DFT results

Within HSE06, wurtzite AlN alloyed with Fe at 25% of the cation sites (fully relaxed, single Al36Fe12N48 SQS) (remark: this method missed its lab check; an electronic state is unsure) is found to have a calculated energy band gap (counting any defect levels) of 2.05 eV.

A Ge substitutional on La adjacent to a Si substitutional on La in hexagonal La2O3 (charge 0, C1 but nearly Cs symmetry, local vibrational mode: the 4th highest of 4 found about its light atoms) was studied in r2SCAN (remark: its lab check passed, but had no case like this), where its harmonic vibrational wavenumber equals 774 cm⁻¹ and its harmonic LVM frequency ω with ³⁰Si instead of ²⁸Si as the defect Si atom equals 768 cm⁻¹.

Within PBEsol, the band of the O-H stretch of weakly hydrogen-bonded OH bonded to Hf and Si (one mode per cell) at the reacting site after the step In-O-H* + HfCl4 → In-O-HfCl3* + HCl (earlier: InMe3 binds at O-H and loses Me as CH4, then H2O replaces the grafted group's Me with OH, releasing CH4 (twice)) on hydroxylated α-cristobalite SiO2(101) (single silanols, 4.9 OH/nm²) (A_cell = 1.6 nm²) (remark: another conformer than in r2SCAN+rVV10; the product may have lower forms) is found to have a mean bond distance of the stretching bonds of 1.010 Å.

Within HISS, Sn on Ga's site with added H near the interface of amorphous Al2O3 on β-Ga2O3(-201) (7.0 Å into the β-Ga2O3 from interface 1) (remark: one site in one model; its depth differs with its charge; not checked against measurements) is found to have a binding energy (positive if bound) relative to a free H atom (Fermi level at the VBM of β-Ga2O3) of 5.47 eV, a binding energy (positive if bound) relative to a free H atom (Fermi level at mid-gap of β-Ga2O3) of 2.79 eV and a binding energy (positive if bound) relative to a free H atom (Fermi level at the CBM of β-Ga2O3) of 0.12 eV.

Within HSE06 on r2SCAN+rVV10 geometries, antipolar orthorhombic (Pbca) HfO2 with La on 6.25% of the cation sites and Nb on 6.25% of the cation sites (clamped to the polar phase's (001) plane at 0% biaxial strain, in its own lowest orientation, one quasi-random Hf28La2Nb2O64 cell) (remark: not checked against measurements) is found to have a highest occupied state relative to that of the polar Pca2_1 film (anion alignment) of -0.02 eV and a conduction band minimum relative to that of the polar Pca21 film (aligned at the anions) of -0.07 eV.

a reaction intermediate of TiH3I + BH3 → TiH4 + BH2I (ligand exchange, gas phase) (singlet, with both the reactant and the product bonds) was studied in PW6B95-D3(BJ)//ωB97X-D3(BJ) (remark: not checked against measurements), where its H − H(separated reactants) at 298 K equals -109.9 kJ mol⁻¹.

Within LC-ωPBE-D3(BJ)/SMD//B3LYP-D4, the aqueous cleavage of the Si-H bond of SiF3-H by acid hydrolysis with H3O⁺ (3 further explicit waters, etchant at 1 mol/L, associative path) (remark: this method missed its lab check; probably too high, as the hydronium must stay beside the bond) is found to have a maximum Gibbs energy rise from the reactants or any minimum to a later transition state at 25 °C of 105.9 kJ mol⁻¹ and a log10 k (Eyring, per bond, k in s⁻¹, 25 °C, 1 M etchant) of -5.8.

Within RPBE on r2SCAN+rVV10 geometries, a short-circuited CoSi2(001)/Hf0.5Zr0.5O2(001)/CoSi2(001) capacitor with a ferroelectric Pca2_1 film and Si-terminated electrodes (8 cation planes thick, ordered alloy, fluorite-type CoSi2 strained to fit the film, abrupt single-domain model, polarization counted from cubic fluorite, with 1/2 O added and 1/2 H added for each outermost cation at its top interface) (remark: not checked against measurements; the electrode is strained by up to 5.1%; an electrode reconstructed; electrons in the film probably pin an interface's barrier) is found to have a difference in average electron barrier height of the two interfaces (polarization up minus down) of -1.02 eV.

a wurtzite Al0.75Y0.25N(0001) film sandwiched between two Mo(110) electrodes under short-circuit boundary conditions (8 cation planes thick, ordered alloy with zigzag chains of the rarer cation, bcc Mo strained to fit the film, single domain, at the interface that the polarization points toward) was studied in r2SCAN+rVV10 (remark: not checked against measurements; the electrode is strained by up to 5.1%; an interface reacted; the film reconstructed here), where its areal number density of film Y to electrode Mo contacts equals 13.4 per nm², its minimum distance between Y in the film and Mo in the electrode equals 2.91 Å and its average length of interfacial contacts between Y atoms of the film and Mo atoms of the electrode equals 3.50 Å.

Ti on Hf's site near the interface of monoclinic HfO2(001) on amorphous SiO2 (0.8 Å into the monoclinic HfO2 from interface 2, at a site bonded to 7 O, Fermi level at the VBM of monoclinic HfO2, against hcp Ti and hcp Hf) was studied in r2SCAN (remark: one site in one model; not checked against measurements), where its defect formation energy in charge state 0 equals 1.39 eV and its defect formation energy in charge state -1 equals 5.48 eV.

Within HISS, scandium substituting for hafnium near the interface of amorphous HfO2 on amorphous InGaZn4O7 (a-HfO2 side, 0.7 Å from interface 1, site with 5 O nearest neighbors) (remark: one site in one model; a metastable level in HSE06; involves a charge at which the stack's own anions bond to each other; the same calculation in HSE06 missed its lab check) is found to have a thermodynamic charge-state transition energy (+1/0) measured from the valence band top of amorphous InGaZn4O7 of 2.15 eV.

Within PBEsol, diffusion of the pair of substitutional Ge and a vacancy on Al sites along the Σ3 (111)[1-10] symmetric tilt grain boundary in CsCl-type IrAl (remark: not checked against measurements) is found to have a ΔE_m ([1-10]) of 1.42 eV, a ΔE_m ([11-2]) of 1.42 eV, a lowest activation energy for migration along the boundary minus that in the bulk of -1.13 eV and a migration barrier in the easiest direction minus the bulk's, plus the segregation energy of -0.63 eV.

Within r2SCAN+rVV10, the band of the antisymmetric stretch of H bonded to two Si (one mode per cell) at the reacting site after the step Si2H6(g) → Si2H5* + H* (at the two atoms of one dimer (bare Si and bare Ge)) on clean (2 × 1) Si(001) surface (A_cell = 2.4 nm²) (remark: not checked against measurements; the product may have lower forms) is found to have a per-cell infrared absorption intensity for light polarized normal to the surface of 100 km/mol.

Within RPBE//r2SCAN+rVV10, the removal of one surface atom as SiCl4(g) on (0001) face of 4H-SiC with one H on each top Si atom, after adsorbing 6.1 HCl units per nm² (A = 0.98 nm² per surface cell) (remark: not checked against measurements; a rebuilt layer, which a real surface needn't reach; an upper bound; on the hexagonally stacked one of this polytype's two terraces) is found to have a removal energy of the most easily removed site found, with surface species providing any ligands of 0.18 eV.

the reaction Mo(cyclo[CCHCHCHCHCH])* → Mo* + cyclo[CCHCHCHCHCH]* on Mo/Si-terminated tetragonal MoSi2(110) was studied in RPBE//rev-vdW-DF2 (remark: DFT didn't follow the whole path), where its E_a from the adsorbed reactant equals 1.81 eV.

Within r2SCAN-D4//ωB97X-D3(BJ), the gas-phase ligand exchange PtH(MeCp)(CH3)2 + AlH3 → PtH2(MeCp)(CH3) + AlH2(CH3) (remark: not checked against measurements) is found to have an enthalpy of the singlet transition state for step 1 of 2 relative to the separated reactants at 298 K of 14.0 kJ mol⁻¹.